Simulation summary

Q: What does DD-RSH-CAM give for Na2ZnO2 in Ibam, No. 72?
A: The theoretical smallest direct gap is 5.106 eV.

Q: What does GGA-PBEsol give for Cd5ZnSe3Te3 in P3m1?
A: The theoretical smallest direct gap is 0.204 eV.

Q: What does GGA-PBEsol give for Ag3NbSe4 in P-43m, No. 215?
A: The theoretical smallest direct gap is 1.772 eV.

Task: estimate the GGA-PBEsol result for CaC2-type strontium acetylide.
Answer: theoretical smallest direct gap 2.246 eV

Task: estimate the HSE06+D3(BJ) result for ordered BiSbS0.5Se0.5Te2 in Cm, No. 8.
Answer: theoretical smallest direct gap 0.822 eV

Q: What does GGA-PBEsol give for K2Ag2ThS4 in C2/m, No. 12 (-0.8% [100] uniaxial strain)?
A: The theoretical smallest direct gap is 1.459 eV.

Task: estimate the HSE result for hexagonal moly disilicide (sheared by +3.6% between the [1-100] and [0001] axes).
Answer: theoretical smallest direct gap 1.099 eV, energy relative to the unstrained cell 8.774 meV/atom and shear stress 5.926 GPa

Q: What does TASK give for ordered InSbS1.5Se1.5 in R3m, No. 160 ((0001)-plane biaxial strain: +2%, cell clamped out of plane)?
A: The theoretical smallest direct gap is 1.613 eV.

Q: What does GGA-PBEsol give for palladium(II) selenate in C2/c, No. 15 (+3.6% [100] uniaxial strain)?
A: The theoretical smallest direct gap is 1.471 eV.

Task: estimate the HSE result for BeHgZn2S4 in R3m, No. 160 (+1.5% strain along the [1-100] axis, no transverse cell relaxation).
Answer: theoretical smallest direct gap 1.995 eV

Q: What does B3PW91 give for MgCd2BeSSe3 in Pm?
A: The theoretical smallest direct gap is 2.452 eV.

Task: estimate the rVV10 result for PtS2 in P63mc.
Answer: theoretical smallest direct gap 0.916 eV

Task: estimate the HSE12s result for Fr3LuF6 in I4/m, No. 87.
Answer: theoretical smallest direct gap 7.879 eV

Task: estimate the LDA result for In2PbI4 in C2/m, No. 12.
Answer: theoretical smallest direct gap 1.734 eV

Q: What does PBEsol0 give for NaCuHgSnSSe3 in P1, No. 1?
A: The theoretical smallest direct gap is 1.515 eV.

Task: estimate the HSE result for Cs2PdO2 in Cmc21, No. 36.
Answer: theoretical smallest direct gap 2.444 eV and hole mass (harmonic mean over directions) 2.030 m_e